Simulation summary

When the gas-phase dissociation SiF(NMe2) → SiF + NMe2 is calculated with r²SCAN-D4//ωB97X-D3(BJ) (remark: not checked against measurements), the ΔE_diss(0 K) is 3.97 eV. When the gas-phase dissociation SiMe3(OEt) → SiMe2(OEt) + CH3 is calculated with r²SCAN-D4//ωB97X-D3(BJ) (remark: not checked against measurements), the ΔE_diss(0 K) is 3.66 eV. When gas-phase AsH2(SiH3) fragmenting into AsH(SiH3) and atomic hydrogen is calculated with B2GP-PLYP-D3(BJ)//ωB97X-D3(BJ) (remark: not checked against measurements), the ΔE_diss(0 K) is 3.01 eV. When the gas-phase dissociation TiCp(NH2)2 → Ti(NH2)2 + Cp is calculated with ωB97M-V//ωB97X-D3(BJ) (remark: not checked against measurements), the ΔE_diss(0 K) is 4.21 eV. We ran PBE0-D3(BJ)//ωB97X-D3(BJ) on gas-phase GeOF fragmenting into GeF and atomic oxygen (remark: not checked against measurements) and found that its ΔE_diss(0 K) is 3.98 eV. We ran B2GP-PLYP-D3(BJ)//ωB97X-D3(BJ) on the gas-phase dissociation Se(NMe2)2 → Se(NMe2) + NMe2 (remark: not checked against measurements) and found that its ΔE_diss(0 K) is 1.77 eV. We ran B2GP-PLYP-D3(BJ)//ωB97X-D3(BJ) on gas-phase B(O)H fragmenting into BH and atomic oxygen (remark: not checked against measurements) and found that its ΔE_diss(0 K) is 9.63 eV. We ran r²SCAN-D4//ωB97X-D3(BJ) on the gas-phase dissociation Mo(NtBu)2Cl2 → Mo(NtBu)2Cl + Cl (remark: not checked against measurements) and found that its ΔE_diss(0 K) is 4.32 eV. When gas-phase SnFI3 fragmenting into SnI3 and atomic fluorine is calculated with B2GP-PLYP-D3(BJ)//ωB97X-D3(BJ) (remark: not checked against measurements), the ΔE_diss(0 K) is 4.38 eV. When the gas-phase dissociation AlMe2(NMe2) → AlMe(NMe2) + CH3 is calculated with PBE0-D3(BJ)//ωB97X-D3(BJ) (remark: not checked against measurements), the ΔE_diss(0 K) is 3.42 eV. We ran B2GP-PLYP-D3(BJ)//ωB97X-D3(BJ) on the gas-phase dissociation Rh(EtCp)(C2H4)2 → Rh(EtCp)(C2H4) + C2H4 (remark: not checked against measurements) and found that its ΔE_diss(0 K) is 1.83 eV. When the gas-phase dissociation Si(NH2)(OMe)2 → Si(NH2)(OMe) + OCH3 is calculated with ωB97M-V//ωB97X-D3(BJ) (remark: not checked against measurements), the ΔE_diss(0 K) is 2.58 eV.